DFT results

| Crystal | Space group | Functional | Result |
|---|---|---|---|
| Na3La3S3Te2Se | Cm, #8 | r2SCAN | ρ 4.368 g cm⁻³; average nearest-neighbor distance ⟨dNN⟩ 2.977 angstrom; lattice constant a 7.607 angstrom; b 13.16 angstrom; c 7.406 angstrom; angle β between the conventional lattice vectors a and c 110.1 deg |
| MgCd2ZnS4 | P3m1, #156 | r2SCAN | ρ 3.956 g cm⁻³; average nearest-neighbor distance ⟨dNN⟩ 2.442 angstrom; lattice constant a 4.029 angstrom; c 13.22 angstrom; average distance from the S site to its 4 nearest neighbors 2.473 angstrom |
| Hg3Mg2Se5 | R3m, #160 | r2SCAN | ρ 6.146 g cm⁻³; average nearest-neighbor distance ⟨dNN⟩ 2.624 angstrom; lattice constant a 4.313 angstrom; c 52.60 angstrom; average distance from the Mg site to its 4 nearest neighbors 2.598 angstrom |
| ScV2Al4 | I4/mmm, #139 | r2SCAN | ρ 3.810 g cm⁻³; average nearest-neighbor distance ⟨dNN⟩ 2.625 angstrom; lattice constant a 6.585 angstrom; c 5.122 angstrom; average distance from the V site to its 10 nearest neighbors 2.672 angstrom |